compound; space group; method; HSE06 VBM valley splitting [meV]; HSE06 Rashba fraction of the CBM spin texture [%]; Rashba contribution to the spin texture at the valence band edge (HSE06) [%]
AgBiO2; R-3m; HSE06 with spin-orbit coupling; 0.000; 0.00; 0.00
CsBi(CO3)2; C2/c; HSE06 with spin-orbit coupling; 0.000; 0.00; 0.00